formula; symmetry; theory; result
Al3 Au1 Ni1 Rh1 Zr3; No. 174; r2SCAN; "zz component of the Au electric-field-gradient tensor in its principal axis system 21.4 ×10²¹ V/m²; EFG asymmetry parameter η at the Au site 0.00"
Cs3 H7 Os1; No. 42; r2SCAN; "zz component of the Os electric-field-gradient tensor in its principal axis system -13.8 ×10²¹ V/m²; EFG asymmetry parameter η at the Os site 0.10; magnitude of the Os quadrupole coupling constant 287 MHz; highest pure quadrupole resonance frequency of osmium 144 MHz"